According to ωB97X-D3(BJ), gaseous [GaI3]2 (name: gallium triiodide dimer) has a Ga–Ga distance of 3.425 Å and a d_min(Ga–I) of 2.454 Å.